Compound; Symmetry; Method; Result
PrNiSb; F4̄3m; r²SCAN; "density 7.66 g/cm³; energy above competing phases 57 meV/atom"
MnZn₂As₂; P4₂/nmc; r2SCAN+DMFT at 600 K with a fixed double counting; "magnetic ions' share of the states at the poorer edge of the gap by DMFT, taken as 0 if there is no gap or a wide band sets it 0.00 %; mean lasting moment of the Mn atoms by DMFT 4.03 μB"
Al₂B₃O₇(OH); Fmm2; r²SCAN; "shear modulus 175 GPa; Young's modulus 424 GPa"
Ba₆Si; P1̄; r²SCAN; "largest atomic moment 0.10 μB; magnetisation 0.01 T; size of the spin polarisation at Fermi level 6 %"
InW₆O₆; P3̄1m; r²SCAN; net moment 0.0 μB/atom
Be₄Mn₂B₂O₁₁; Cc; HSE06; "computed least direct gap 3.06 eV; density 3.90 g/cm³; energy above competing phases 75 meV/atom"
MgSn₁₈S₄₁; P1; r2SCAN+rVV10; "shear modulus 15 GPa; Young's modulus 37 GPa"
HgNbSe3; P1; r2SCAN+rVV10; energy of formation -0.7 eV/atom